alpha-cristobalite silica
functional: r2SCAN meta-GGA
m*_DOS,e: 0.54 m_e
lightest principal electron mass: 0.54 m_e
maximum directional electron effective mass: 0.54 m_e
splitting between the lowest and next conduction bands at the conduction band minimum: 3.30 eV
m*_DOS,h: 2.21 m_e
hole effective mass in the lightest direction: 2.23 m_e
lab value: SiO2 (amorphous): electron mass = 0.5 m_e (film, tunnelling effective mass, thermally grown thin oxide, Fowler-Nordheim tunnelling)

RbNi2CoO6 in P-31m
functional: r2SCAN+U
V/N: 13.5 Å³ per atom